compound  space group  experimental value  theory  result
SiAs2  Pnma  -  r²SCAN+D4  bulk modulus 29 GPa
thiospinel Sc2MnS4  -  -  Meep, on r²SCAN with the gap of HSE06  wire-grid extinction ratio at 248 nm 24.7 dB; wire-grid transmittance at 248 nm 49 %
Zn3CdS4  I-42m  -  r2SCAN  density 4.34 g/cm³; energy above competing phases 11 meV/atom; cohesive energy 3.09 eV/atom
Ca3SiO5  P63mc  Ca3SiO5 (hexagonal, R3m): density = 3.224 g/cm³  r2SCAN  density 3.10 g/cm³; energy above competing phases 28 meV/atom; cohesive energy 6.07 eV/atom